Calculated properties

* CoAuS₂ [R-3m]: r2SCAN occupation n_5d per Au atom 9.5, occupied Au 5d band center relative to the valence band maximum -3.57 eV, occupation n_3d per Co atom 7.7, occupied Co 3d band center relative to the valence band maximum -2.01 eV, occupation n_3p per S atom 4.5, occupied S 3p band center relative to the valence band maximum -4.23 eV
* Sc₂MgInN [P4/mmm]: r2SCAN occupation n_3d per Sc atom 1.7, normalized first moment of the occupied Sc 3d projected density of states about E_F -2.35 eV, occupation n_5s per In atom 1.3, normalized first moment of the occupied In 5s projected density of states about E_F -6.05 eV, occupation n_5p per In atom 3.1, normalized first moment of the occupied In 5p projected density of states about E_F -1.86 eV
* SmNiGe3 [Cmmm]: r2SCAN occupation n_5d per Sm atom 2.3, normalized first moment of the occupied Sm 5d projected density of states about E_F -2.79 eV, occupation n_3d per Ni atom 8.9, normalized first moment of the occupied Ni 3d projected density of states about E_F -2.46 eV, occupation n_4s per Ge atom 1.4, normalized first moment of the occupied Ge 4s projected density of states about E_F -9.05 eV
* CoSbSe [P213]: r2SCAN occupation n_4p per Se atom 4.5, occupied Se 4p band center relative to the valence band maximum -3.74 eV
* YScCu3 [Cmcm]: r2SCAN occupation n_4d per Y atom 2.2, normalized first moment of the occupied Y 4d projected density of states about E_F -2.41 eV, occupation n_3d per Sc atom 1.8, normalized first moment of the occupied Sc 3d projected density of states about E_F -1.69 eV, occupation n_3d per Cu atom 9.7, normalized first moment of the occupied Cu 3d projected density of states about E_F -3.35 eV
* Sr₂LaRh₄Sb₃ [P-4m2]: r2SCAN occupation n_5s per Sb atom 1.6, normalized first moment of the occupied Sb 5s projected density of states about E_F -10.04 eV, occupation n_5p per Sb atom 3.6, normalized first moment of the occupied Sb 5p projected density of states about E_F -3.52 eV
* CaCo₃Rh₃As₄ [P-6m2]: r2SCAN occupation n_3d per Co atom 7.9, normalized first moment of the occupied Co 3d projected density of states about E_F -2.14 eV, occupation n_4d per Rh atom 8.3, normalized first moment of the occupied Rh 4d projected density of states about E_F -2.98 eV, occupation n_4s per As atom 1.6, normalized first moment of the occupied As 4s projected density of states about E_F -12.38 eV
* Y₆NpO₁₂ [R-3]: r2SCAN+U occupation n_2p per O atom 4.8, occupied O 2p band center relative to the valence band maximum -1.71 eV